Calculated properties

Crystal	Symmetry	System	Functional	Density of states within about 0.4 eV of the Fermi level [states/eV per atom]
NiPdGe2	#11	(1,1) superlattice	PBE	0.338
Ta2SnPbS4	#164	(1,1) superlattice	WC	0.302
BaSrMoWO6	P4mm	1 + 1 superlattice	PBE	0.357
CoNiSi2Ge2	#160	(4,4) superlattice	PBE	0.273
HfSTe	#156	-	PBE+D3(BJ)	0.222
ZrSnSe2S2	Cmmm	3 + 3 superlattice	SCAN	0.149
La3Lu	Imm2	-	r2SCAN	1.541
alpha-Zr	#194	-	AM05	1.080